formula; symmetry; theory; remark; formation energy from the elements [eV/atom]
Mg4Hg2STe5; P3m1; TM; doubtful: it includes the strain energy of another functional's geometry; -0.57
Hf4WCN4; I4mm; MS0; -; -1.20
antiperovskite FeCo3N; -; DFT-PBEsol; -; -0.07
HfTi2SiC4; P3m1; LAK; -; -0.29
NbAg; P4/nmm; DFT-r2SCAN; -; 0.25
Ru4NiCu5; P3m1; DFT-PBEsol; -; 0.19
Ba3SrAu2O; P1; DFT-PBEsol; -; -1.13
La4Au3Pb; Pmm2; PET-OMat-S (machine-learned potential); -; -0.75
Ca5MgSe6; P-62m; DFT-PBEsol; -; -1.76
Rb2Na2Cu2SbP; Pm; PET-MAD-S 1.6+D3(BJ) (machine-learned potential); doubtful; -0.41
NbRu2RhAl2; P4mm; DFT-HSE06; doubtful: it includes the strain energy of another functional's geometry; -0.89
MoPt4; I4/mmm; vdW-DF-cx; doubtful: it includes the strain energy of another functional's geometry; -0.21